uzonite (tetraarsenic pentasulfide) (scheme: MBD, parts: molecules) was studied in HSE06+TS (on r2SCAN+rVV10's structures), where its crystal lattice energy calculated with HSE06+vdW(TS) equals 108.1 kJ/mol.